Q: What does DD-r²SCANH give for C10H5ClO3 (P-1) (2 GPa)?
A: The theoretical smallest valence-to-conduction band gap at the same k-point is 5.293 eV.